PBEsol predicts that a copper-for-nickel substitution (site 1 of 3) in monoclinic Ni₅AuAgIn₅ (#8) (1 out of 15) has a density of states within about 0.4 eV of the Fermi energy of 0.500 states/eV per atom. r2SCAN gives KAuI4 (P21/c) a formation energy per atom of -0.8 eV atom⁻¹. vdW-DF-cx predicts that a palladium-for-copper substitution in trigonal AuCu₂InSn₄ (#164) (1 out of 8) (remark: doubtful: it includes the strain energy of another functional's geometry) has a substitutional energy of -1.1 eV. PBEsol gives rhombohedral CsGdSe₂ (#166) a total magnetic moment per atom of 1.8 Bohr magnetons per atom.